Simulation summary

PBE+D3(BJ) gives trigonal ZrTiBr3Cl3 [P31m] an electronic density of states near the Fermi level (within about 0.2 eV) of 0.537 states/eV per atom, a spin polarization near the Fermi level of 80.27 % and a largest local magnetic moment (spin contribution) of 0.322 μB.
GFN1-xTB (tight binding) predicts that rhombohedral PbSi4C3Ge2 [R3m] has an electronic density of states near the Fermi level (within about 0.2 eV) of 0.155 states/eV per atom.
LDA (VWN) gives cubic platinum silicide [Pm-3m] an electronic density of states near the Fermi level (within about 0.2 eV) of 0.336 states/eV per atom and a Fermi velocity averaged over the Fermi surface of 9.499 10⁵ m/s.
r2SCAN meta-GGA predicts that tetragonal Ca2In3As3 [P4mm] has an electronic density of states near the Fermi level (within about 0.2 eV) of 0.258 states/eV per atom.
LAK gives cubic Cu3Ni [Pm-3m] an electronic density of states near the Fermi level (within about 0.2 eV) of 0.504 states/eV per atom and a Fermi velocity averaged over the Fermi surface of 4.999 10⁵ m/s.
DFT (PBEsol) predicts that monoclinic Nb2TiPdSi4 [Pm] has an electronic density of states near the Fermi level (within about 0.2 eV) of 0.431 states/eV per atom.
DFT (PBE) gives tetragonal La3Sc3Hg2C2 [P-4m2] an electronic density of states near the Fermi level (within about 0.2 eV) of 0.782 states/eV per atom.
rev-vdW-DF2 gives trigonal Cu2PbSnS5 [P3m1] (at a pressure of 2 GPa) an electronic density of states near the Fermi level (within about 0.2 eV) of 0.660 states/eV per atom.
DFT (PBE) gives tetragonal copper [I4/mmm] an electronic density of states near the Fermi level (within about 0.2 eV) of 0.311 states/eV per atom and a Fermi velocity averaged over the Fermi surface of 10.64 10⁵ m/s.
r2SCAN meta-GGA predicts that rhombohedral InGaNAs [R3m] has an electronic density of states near the Fermi level (within about 0.2 eV) of 0.075 states/eV per atom.
DFT (PBEsol) gives Cd3GaN [Pm-3m] an electronic density of states near the Fermi level (within about 0.2 eV) of 0.577 states/eV per atom, an isotropic shear modulus μ (Hill approximation) of 14.30 GPa, a polycrystalline Young's modulus (Hill) of 40.32 GPa, a C11 of 94.03 GPa, a C12 of 64.49 GPa and a C44 of 14.00 GPa.
AM05 gives tetragonal SrNi2Ge2 [I4/mmm] (at a pressure of 3 GPa) an electronic density of states near the Fermi level (within about 0.2 eV) of 0.652 states/eV per atom.
DFT (PBEsol) gives trigonal InGa2As2Sb [P3m1] (+4.5% equibiaxial strain in (0001)) (remark: doubtful) an electronic density of states near the Fermi level (within about 0.2 eV) of 0.048 states/eV per atom.
DFT (PBE) predicts that CuGaBSe4 [I-4] has an electronic density of states near the Fermi level (within about 0.2 eV) of 0.446 states/eV per atom.
rev-vdW-DF2 predicts that tetragonal PtPd2 [I4/mmm] (uniaxial [100] strain of +2%) has an electronic density of states near the Fermi level (within about 0.2 eV) of 2.045 states/eV per atom.
PBEsol+U predicts that tetragonal Nd2FeScO6 [P4/mmm] (in the La2FeScO6 lattice) has an electronic density of states near the Fermi level (within about 0.2 eV) of 0.549 states/eV per atom and a spin polarization near the Fermi level of -32.79 %.